Sr3Zn3Ge2 in Cmcm was studied in r2SCAN, where its CIELAB lightness L* equals 75, its CIE a* equals -2, its b* equals 3 and its CIE 1976 a,b chroma equals 3. BaAgAs2 in Cmcm was studied in r2SCAN+rVV10, where its CIELAB lightness L* equals 66, its CIE a* equals 5, its b* equals 3 and its CIE 1976 a,b chroma equals 6.